Compound & Symmetry & System & Theory & H − H(R32) [meV/atom] \\
\hline
YAlO3 & R-3c & at 4 GPa & DFT-r2SCAN & -275.3 \\
LiNbO3-type magnesium metastannate & - & at 5 GPa & DFT-r2SCAN & -19.93 \\